Pd migration along the fcc Ir Σ11 (113)[11̄0] symmetric tilt GB was studied in r2SCAN meta-GGA (remark: this method missed its lab check), where its Q ∥ [11̄0] (incl. any defect formation) equals 2.71 eV, its Q ∥ [332̄] (incl. any defect formation) equals 3.76 eV, its change in diffusion activation energy from bulk to boundary (direction of lowest activation energy) equals -1.46 eV and its ΔQ + E_seg for the direction of lowest activation energy, with ΔQ = Qgb − Q_bulk equals -1.69 eV. Within r2SCAN meta-GGA, Re transport along the (112̄1)/[11̄00] symmetric tilt grain boundary in hexagonal close-packed Ru (remark: this method missed its lab check) is found to have a Q ∥ [11̄00] (incl. any defect formation) of 3.35 eV, a Q ∥ [112̄6̄] (incl. any defect formation) of 3.41 eV, a change in diffusion activation energy from bulk to boundary (direction of lowest activation energy) of -1.95 eV and a ΔQ + E_seg for the direction of lowest activation energy, with ΔQ = Qgb − Q_bulk of -1.99 eV. Within DFT (PBEsol), Cu diffusion in Rh (bulk) (remark: the same calculation in r2SCAN missed its lab check) is found to have a sum of migration energy and any defect formation energy of 3.78 eV. grain boundary diffusion of H along the Σ5 (310)[001] symmetric tilt grain boundary in fcc Au was studied in RPBE (remark: the same calculation in r2SCAN missed its lab check), where its Q ∥ [001] (incl. any defect formation) equals 0.13 eV, its Q ∥ [13̄0] (incl. any defect formation) equals 0.23 eV, its change in diffusion activation energy from bulk to boundary (direction of lowest activation energy) equals -0.01 eV and its ΔQ + E_seg for the direction of lowest activation energy, with ΔQ = Qgb − Q_bulk equals -0.35 eV. Within DFT (PBEsol), Si diffusion along the Σ5 (210)[001] symmetric tilt grain boundary in bcc Mo (remark: the same calculation in r2SCAN missed its lab check; may depend on the cell's width) is found to have a Q ∥ [12̄0] (incl. any defect formation) of 3.81 eV, a change in diffusion activation energy from bulk to boundary (direction of lowest activation energy) of -1.28 eV and a ΔQ + E_seg for the direction of lowest activation energy, with ΔQ = Qgb − Q_bulk of -2.55 eV. Within RPBE, Cl diffusion along the Σ11 (113)[1-10] symmetric tilt grain boundary in fcc Cu (remark: the same calculation in r2SCAN missed its lab check) is found to have a Q ∥ [11̄0] (incl. any defect formation) of 0.99 eV, a Q ∥ [332̄] (incl. any defect formation) of 1.19 eV, a change in diffusion activation energy from bulk to boundary (direction of lowest activation energy) of -0.26 eV and a ΔQ + E_seg for the direction of lowest activation energy, with ΔQ = Qgb − Q_bulk of -0.68 eV. S diffusion along the coincidence interface of Ir(111) with N-terminated wurtzite AlN(000-1) (matched at 4:3 surface cells, rotated by 30°, AlN strained by 1% and 1%) was studied in DFT (PBEsol) (remark: the same calculation in r2SCAN missed its lab check; an idealized interface), where its Q ∥ [1̄01] (incl. any defect formation) equals 1.78 eV, its Q ∥ [12̄1] (incl. any defect formation) equals 1.78 eV, its change in diffusion activation energy from bulk to boundary (direction of lowest activation energy) equals -1.23 eV and its ΔQ + E_seg for the direction of lowest activation energy, with ΔQ = Qgb − Q_bulk equals -3.84 eV.